First-principles data

Crystal & System & Method & Result \\
\hline
an isolated pair of neutral Cu and Hf atoms & lowest electronic state found & scalar-relativistic r²SCAN & splitting between the two lowest-energy electron configurations found (R = 1 Å) 0.82 eV; splitting between the two lowest-energy electron configurations found (R = 1.1 Å) 0.69 eV; splitting between the two lowest-energy electron configurations found (R = 1.2 Å) 0.47 eV; splitting between the two lowest-energy electron configurations found (R = 1.3 Å) 0.05 eV; splitting between the two lowest-energy electron configurations found (R = 1.4 Å) 0.05 eV; splitting between the two lowest-energy electron configurations found (R = 1.5 Å) 0.08 eV \\
an isolated pair of neutral Ar and Pb atoms & lowest electronic state found & scalar-relativistic r²SCAN & splitting between the two lowest-energy electron configurations found (R = 0.45 Å) 0.50 eV; splitting between the two lowest-energy electron configurations found (R = 0.5 Å) 0.37 eV; splitting between the two lowest-energy electron configurations found (R = 0.6 Å) 0.22 eV; splitting between the two lowest-energy electron configurations found (R = 0.7 Å) 0.83 eV; splitting between the two lowest-energy electron configurations found (R = 2.8 Å) 0.80 eV; splitting between the two lowest-energy electron configurations found (R = 3 Å) 0.53 eV \\
isolated neutral Li–Tl diatomic system & lowest-energy electronic state found & scalar-relativistic r²SCAN & splitting between the two lowest-energy electron configurations found (R = 1.8 Å) 0.19 eV; splitting between the two lowest-energy electron configurations found (R = 2 Å) 0.17 eV; splitting between the two lowest-energy electron configurations found (R = 2.2 Å) 0.47 eV; splitting between the two lowest-energy electron configurations found (R = 2.4 Å) 0.28 eV \\
isolated neutral Ti–Cs diatomic system & lowest-energy electronic state found & scalar-relativistic r²SCAN & splitting between the two lowest-energy electron configurations found (R = 0.4 Å) 0.94 eV; splitting between the two lowest-energy electron configurations found (R = 0.7 Å) 0.48 eV; splitting between the two lowest-energy electron configurations found (R = 1 Å) 0.64 eV; splitting between the two lowest-energy electron configurations found (R = 1.1 Å) 0.59 eV; splitting between the two lowest-energy electron configurations found (R = 1.2 Å) 0.55 eV; splitting between the two lowest-energy electron configurations found (R = 1.4 Å) 0.60 eV \\
isolated neutral N–As diatomic system & lowest-energy electronic state found & scalar-relativistic r²SCAN & splitting between the two lowest-energy electron configurations found (R = 0.4 Å) 0.61 eV; splitting between the two lowest-energy electron configurations found (R = 0.45 Å) 0.12 eV; splitting between the two lowest-energy electron configurations found (R = 0.5 Å) 0.20 eV; splitting between the two lowest-energy electron configurations found (R = 0.6 Å) 0.70 eV; splitting between the two lowest-energy electron configurations found (R = 0.7 Å) 0.12 eV; splitting between the two lowest-energy electron configurations found (R = 0.8 Å) 0.33 eV \\
isolated neutral Al–Ti diatomic system & lowest-energy electronic state found & scalar-relativistic r²SCAN & splitting between the two lowest-energy electron configurations found (R = 1.2 Å) 0.54 eV; splitting between the two lowest-energy electron configurations found (R = 1.3 Å) 0.28 eV; splitting between the two lowest-energy electron configurations found (R = 1.4 Å) 0.08 eV; splitting between the two lowest-energy electron configurations found (R = 1.5 Å) 0.09 eV; splitting between the two lowest-energy electron configurations found (R = 1.6 Å) 0.23 eV; splitting between the two lowest-energy electron configurations found (R = 1.8 Å) 0.17 eV \\
isolated neutral He–B diatomic system & lowest-energy electronic state found & scalar-relativistic r²SCAN & splitting between the two lowest-energy electron configurations found (R = 0.8 Å) 0.43 eV; splitting between the two lowest-energy electron configurations found (R = 0.9 Å) 0.17 eV; splitting between the two lowest-energy electron configurations found (R = 1 Å) 0.14 eV; splitting between the two lowest-energy electron configurations found (R = 1.1 Å) 0.48 eV; splitting between the two lowest-energy electron configurations found (R = 1.2 Å) 0.84 eV; splitting between the two lowest-energy electron configurations found (R = 2 Å) 0.65 eV \\
isolated neutral Si–Re diatomic system & lowest-energy electronic state found & scalar-relativistic r²SCAN & splitting between the two lowest-energy electron configurations found (R = 0.35 Å) 0.42 eV; splitting between the two lowest-energy electron configurations found (R = 0.4 Å) 0.73 eV; splitting between the two lowest-energy electron configurations found (R = 0.7 Å) 0.81 eV; splitting between the two lowest-energy electron configurations found (R = 0.8 Å) 0.80 eV; splitting between the two lowest-energy electron configurations found (R = 1.1 Å) 0.72 eV; splitting between the two lowest-energy electron configurations found (R = 1.2 Å) 0.33 eV \\
isolated neutral Br–Kr diatomic system & lowest-energy electronic state found & scalar-relativistic r²SCAN & splitting between the two lowest-energy electron configurations found (R = 0.5 Å) 0.93 eV; splitting between the two lowest-energy electron configurations found (R = 0.6 Å) 0.45 eV; splitting between the two lowest-energy electron configurations found (R = 0.7 Å) 0.93 eV; splitting between the two lowest-energy electron configurations found (R = 1 Å) 0.32 eV; splitting between the two lowest-energy electron configurations found (R = 1.1 Å) 0.31 eV; splitting between the two lowest-energy electron configurations found (R = 1.2 Å) 0.85 eV \\
isolated neutral He–In diatomic system & lowest-energy electronic state found & scalar-relativistic r²SCAN & splitting between the two lowest-energy electron configurations found (R = 2.4 Å) 0.66 eV; splitting between the two lowest-energy electron configurations found (R = 2.6 Å) 0.45 eV; splitting between the two lowest-energy electron configurations found (R = 2.8 Å) 0.30 eV \\
isolated neutral Rb–Sb diatomic system & lowest-energy electronic state found & scalar-relativistic r²SCAN & splitting between the two lowest-energy electron configurations found (R = 2.4 Å) 0.14 eV; splitting between the two lowest-energy electron configurations found (R = 2.6 Å) 0.51 eV; splitting between the two lowest-energy electron configurations found (R = 2.8 Å) 0.17 eV; splitting between the two lowest-energy electron configurations found (R = 3 Å) 0.07 eV \\
an isolated pair of neutral Mn and Y atoms & lowest electronic state found & scalar-relativistic r²SCAN & splitting between the two lowest-energy electron configurations found (R = 0.3 Å) 0.04 eV; splitting between the two lowest-energy electron configurations found (R = 0.35 Å) 0.30 eV; splitting between the two lowest-energy electron configurations found (R = 0.4 Å) 0.64 eV; splitting between the two lowest-energy electron configurations found (R = 0.45 Å) 0.24 eV; splitting between the two lowest-energy electron configurations found (R = 0.5 Å) 0.07 eV; splitting between the two lowest-energy electron configurations found (R = 0.6 Å) 0.72 eV \\
isolated neutral Nb–Tl diatomic system & lowest-energy electronic state found & scalar-relativistic r²SCAN & splitting between the two lowest-energy electron configurations found (R = 2.4 Å) 0.71 eV; splitting between the two lowest-energy electron configurations found (R = 2.6 Å) 0.79 eV \\
isolated neutral Ar–Cu diatomic system & lowest-energy electronic state found & scalar-relativistic r²SCAN & splitting between the two lowest-energy electron configurations found (R = 0.25 Å) 0.75 eV; splitting between the two lowest-energy electron configurations found (R = 0.35 Å) 0.64 eV; splitting between the two lowest-energy electron configurations found (R = 0.4 Å) 0.15 eV; splitting between the two lowest-energy electron configurations found (R = 0.6 Å) 0.02 eV \\
an isolated pair of neutral Ge and La atoms & lowest electronic state found & scalar-relativistic r²SCAN & splitting between the two lowest-energy electron configurations found (R = 1.4 Å) 0.07 eV; splitting between the two lowest-energy electron configurations found (R = 1.5 Å) 0.20 eV; splitting between the two lowest-energy electron configurations found (R = 1.6 Å) 0.37 eV; splitting between the two lowest-energy electron configurations found (R = 1.8 Å) 0.64 eV; splitting between the two lowest-energy electron configurations found (R = 2.2 Å) 0.76 eV; splitting between the two lowest-energy electron configurations found (R = 2.4 Å) 0.34 eV \\
isolated neutral F–Cr diatomic system & lowest-energy electronic state found & scalar-relativistic r²SCAN & splitting between the two lowest-energy electron configurations found (R = 1.1 Å) 0.37 eV; splitting between the two lowest-energy electron configurations found (R = 1.2 Å) 0.70 eV \\